Calculated properties

Sn<sub>4</sub>GaIn<sub>4</sub> in P2/m; r²SCAN; ρλ along the worst axis: 10.8 ×10⁻¹⁶ Ω m²
ErLiRb<sub>2</sub>Cl<sub>6</sub> in Fm-3m; r2SCAN+rVV10; average QTAIM atomic volume of Rb: 28.4 Å³; average QTAIM atomic volume of Li: 3.5 Å³; average QTAIM atomic volume of Er: 13.7 Å³; average QTAIM atomic volume of Cl: 31.8 Å³
MgCuSbSe<sub>3</sub> in P2<sub>1</sub>/m; r²SCAN; density of states at the Fermi level: 0.19 per eV per atom
GaRh<sub>2</sub>Th in P6<sub>3</sub>/mmc; r²SCAN; V/N: 19 Å3/atom
Ga<sub>2</sub>MnTe<sub>3</sub>S in P1; r2SCAN+rVV10; C<sub>44</sub>: 28.4 GPa; C<sub>55</sub>: 28.7 GPa; C<sub>66</sub>: 24.5 GPa; C<sub>14</sub>: 1.8 GPa; C<sub>15</sub>: -5.9 GPa; C<sub>16</sub>: 5.7 GPa
BaTeSe<sub>2</sub> in P2/m; r2SCAN+rVV10; electron effective mass along b: 0.12 m_e; electron effective mass along c: 0.21 m_e; m<sub>e</sub>* (⊥ bc): 1.6 m_e
MoF<sub>4</sub> in Fmmm; r2SCAN+U+rVV10; formation energy: -2.6 eV per atom
Ta<sub>3</sub>Te<sub>2</sub> in I4/mmm; r2SCAN+rVV10; ρλ along the worst axis: 74.2 ×10⁻¹⁶ Ω m²